DFT results

Sr2MnTe2F2 (P-4m2), neutral vacancy on the strontium sublattice, 28-atom cell, from the pure elements | r²SCAN+rVV10 | formation energy: 6.3 eV
Li2BaMg2Si2 (R-3m), gallium-on-lithium substitution, 1 in 14 | BEEF-vdW (remark: doubtful: it includes the strain energy of another functional's geometry) | substitution energy: 0.2 eV
Sr2AgGe2 (C2/m) | HSEsol | density of states within about 0.4 eV of the Fermi level: 0.310 states/eV per atom
HfTa2Ge2 (P4/mbm), (100) surface, 13.9 Å film | hybrid DFT (HSE06) | work function: 4.4 eV
Fe4CoNi15 (P4/mmm) | r²SCAN+rVV10 | density of states within about 0.4 eV of the Fermi level: 0.713 states/eV per atom | spin polarisation near the Fermi level: -62.34 % | largest spin moment on one atom: 3.197 μB
IrSbP (0 1 0) surface (P2_1/c), 9.3 Å film | TM (remark: doubtful: it includes the strain energy of another functional's geometry) | surface energy: 1.6 J/m2
PuRh3 (1 1 1) surface (Pm-3m), 11.4 Å film | rev-vdW-DF2 | work function: 4.2 eV
ZnV2O6 (C2) | HSE06+BSE | binding energy of the lowest direct exciton: 1.039 eV | energy of the lowest bright exciton: 3.200 eV | onset of strong absorption (10 per μm): 3.511 eV | reflectance at 589 nm: 15.18 % | refractive index at 589 nm: 2.276
Ir4Co5 (1 1 0) surface (I4/mmm), 11.0 Å film | DFT-PBEsol | density of states within about 0.2 eV of the Fermi level: 1.555 states/eV per atom | spin polarisation near the Fermi level: -23.57 % | largest spin moment on one atom: 1.507 μB
NiSe (P-3m1), neutral vacancy on the nickel sublattice, 36-atom cell | DFT (r2SCAN) | density of states within about 0.4 eV of the Fermi level: 0.843 states/eV per atom
Ca3Cu3AsPSb (P-62c) | PET-OMAD-S (machine-learned potential) | transverse speed of sound in a polycrystal: 3.005 km/s | elastic Debye temperature: 373.7 K
PtAg2 (1 0 0) surface (P2/m), 20.8 Å film | DFT (r2SCAN) | density of states within about 0.2 eV of the Fermi level: 0.389 states/eV per atom